ZnPd4Mg2La in R-3m was studied in r2SCAN, where its V_zz(La) equals -10.4 ×10²¹ V/m², its EFG asymmetry (La) equals 0.00, its absolute value of the nuclear quadrupole coupling constant of lanthanum equals 51.9 MHz, its position of the highest-frequency peak in the lanthanum NQR spectrum equals 11.1 MHz, its V_zz(Mg) equals 1.12 ×10²¹ V/m² and its EFG asymmetry (Mg) equals 0.00.
Within r2SCAN, Hg3CuRb4F12 in I4/mmm is found to have a conduction-band density-of-states effective mass of 0.61 mₑ, a N_C (300 K) of 1.2e+19 cm⁻³, a CB1–CB2 separation within the CBM spin channel of 0.37 eV, a m_h of 6.0 mₑ, a valence band DOS mass of 7.6 mₑ and a N_v at 300 K of 5.2e+20 cm⁻³.
PtPdCo2Ge2 in P4mm was studied in r2SCAN, where its N(E_F) equals 0.27 per eV per atom.
The 121Sb Mössbauer parameters of BaLi3Sb2 in C2/m was studied in r²SCAN+rVV10, where its average isomer shift relative to InSb equals 1.26 mm/s.
Within r2SCAN, PdMn2S4 in Fd-3m is found to have a plasma frequency ω_p of 2.64 eV, a root mean square (RMS) electron velocity on the Fermi surface of 3.87 ×10⁵ m/s, a figure of merit ρ_0λ of 28.8 ×10⁻¹⁶ Ω m² and a spin polarisation of the current of 84 %.
Within r2SCAN, ZnCuPt2Sc2 in Ibam is found to have a L* (CIELAB colour) of 79, a colour parameter a* of -1, a CIE 1976 b* coordinate of 4 and a C*_ab of 4.
ReTlNa2Cl8 in P2/m was studied in r²SCAN+rVV10 shifted to the HSE06 gap, where its refractive index extrapolated to infinite wavelength equals 2.81, its high-frequency dielectric constant equals 7.89, its n(589 nm) equals 1.25, its zero-frequency electronic birefringence Δn(0) equals 1.763, its birefringence at a wavelength of 589 nm equals 1.673 and its photon energy at which the direct absorption coefficient reaches 1 μm⁻¹ equals 0.86 eV.
Fe2P2O7 in C2/m was studied in HSE06, where its computed smallest direct gap equals 3.78 eV.